* Ga₃Ge₂Sc₃Zn in #189: r2SCAN 4p-projected electron count per Ga site in the occupied bands 2.5, centroid of the occupied Ga 4p PDOS (EF = 0) -4.05 eV, 4s-projected electron count per Ge site in the occupied bands 1.3, centroid of the occupied Ge 4s PDOS (EF = 0) -9.30 eV, 4p-projected electron count per Ge site in the occupied bands 3.1, centroid of the occupied Ge 4p PDOS (EF = 0) -3.48 eV